First-principles data

At the HSE06+rVV10 on r2SCAN+rVV10 geometries level, an In adatom on a free-standing 1H-MoS2 monolayer with a single top-side S vacancy, biaxially stretched by 6% (where it lands from above, in a periodic sheet of 80 atoms) shows a HOMO energy relative to the vacuum level on the atom's side of -5.89 eV and a LUMO level, with the atom-side vacuum level as zero of -5.00 eV. According to r2SCAN+rVV10, one Cd atom on free-standing monolayer 1T-HfSe2 with two Se vacancies, one in each face and as close as they can be (where it lands, in a periodic sheet of 46 atoms) (remark: the spin state depends on the k-mesh) has a HOMO energy relative to the vacuum level on the atom's side of -4.74 eV and a LUMO level, with the atom-side vacuum level as zero of -4.56 eV. According to r2SCAN+rVV10, an Cr adatom on a free-standing 1H-MoS2 monolayer with a single top-side S vacancy, biaxially stretched by 2% (where it lands from above, in a periodic sheet of 80 atoms) has a HOMO energy relative to the vacuum level on the atom's side of -5.55 eV and a LUMO level, with the atom-side vacuum level as zero of -4.93 eV.